Calculated properties

r2SCAN run on double perovskite NaLaMgTeO6 finished: density = 5.61 g/cm³, energy above competing phases = -14 meV/atom, cohesive energy = 5.02 eV/atom
r2SCAN run on Ba1 Cu1 Sc1 Te3 (Cmcm, No. 63) finished: volume = 30 Å³/atom